Calculations on a surface Hf atom (bonded to 5 O, and to 3 F of the adsorbate; 1.1 Å below the adsorbate-free surface's top heavy atom) beside intact adsorbed WF6 on bare monoclinic HfO2(001) (coverage 0.95 per nm²) with HSE06 ΔSCF on r2SCAN+rVV10 geometries (remark: its lab check passed, but had no case like this; the surface is metastable, as it has a lower form; its calibration, in a metal, may not carry over; at best metastable, as a reacted form is lower; a bond of the surface opens; less sure for a transition metal in a compound) yield a Hf 4f7/2 core-level binding energy (CLBE, from the surface's pre-adsorption vacuum level, aligned to one measured peak) of 22.73 eV.
Calculations on a C atom (in a molecule with no bond to the surface; bonded to H, 2 C and Zr; one of 5 alike) of intact adsorbed ZrCp(NMe2)3 on TMS-functionalized α-cristobalite SiO2(101) with 2.4 O-TMS and 2.4 OH per nm² (adsorbate coverage of 0.61 per nm²) with HSE06 ΔSCF on r2SCAN+rVV10 geometries (remark: not checked against measurements; one of several forms of this termination) yield a C 1s core-level shift (CLS) vs. C bonded to H, 2 C and Zr in gas-phase ZrCp(NMe2)3 of -0.72 eV.
With LAK on r2SCAN geometries, we obtain for the F-43m phase of BAs with Sn-for-B substitution at 6.25% of the B positions (doping level 2.3×10²¹ cm⁻³) (periodic dopants in charge state q = 0, undoped lattice parameters from r2SCAN, w/o SOC) (remark: not checked against measurements) a ΔE_VBM (doped minus undoped, host cores aligned) of 0.042 eV, a VBM spectral weight of 91 %, a VBM weight on Sn of 6.8 %, a doping-induced conduction band edge shift (aligned at the host cores) of -0.211 eV, a spectral weight P_Km(k) of the conduction band edge state of 91 % and a Sn character of the CBM of 10 %.
Calculations on the chlorine-vacancy pair (Cl(O)–V(Zr)) in baddeleyite (O2Zr) (charge -1, on the O site with 3 Zr at 2.05 to 2.16 Å, atom: Cl with 1 O at 1.67 Å and 2 Zr at 2.94 to 3.25 Å, part of the defect) with r²SCAN yield a Cl Bader charge q (ground state) of 0.16 e.
With r²SCAN, we obtain for lead substituting for indium in zinc-blende AsIn (charge state +1) (remark: the host's gap nearly or wholly closes in this functional) a diagonal element of the isotropic on-site force-constant matrix of Pb of 8.5 eV/Å².
With BEEF-vdW on rev-vdW-DF2 geometries, we obtain for an ordered monolayer of the alkyne C8H6 (R-C≡CH → RCC* + ½ H2, R = phenyl) on bare Co(0001) (3.17 molecules per nm², 1 per cell) (remark: not checked against measurements; uncertain by about 0.2 μB) a coating-induced spin moment change of the ferromagnetic slab of -1.4 μB per molecule.
With B3LYP-D4/C-PCM, we obtain for the first intermediate in the aqueous cleavage of the Si-O bond of Si(OSiH3)2(O⁻)-OSiH3 (a cluster model of SiO2 in an alkali) by acid hydrolysis with H3O⁺ (3 further explicit waters, etchant at 1 mol/L, associative path; at this point: adduct) a Si–O(leaving group) distance of 1.657 Å.
Calculations on Sn2/4H-SiC(0001):H (one H on each top-layer Si) (lowest-energy structure found, unreacted with the surface) with rev-vdW-DF2 (remark: the same calculation in r2SCAN+rVV10 missed its lab check) yield a −E_form per atom of the adsorbed cluster, relative to isolated adatoms (positive = stable) of 0.99 eV and a ΔE for detaching one adatom to infinite separation on the surface of 1.99 eV.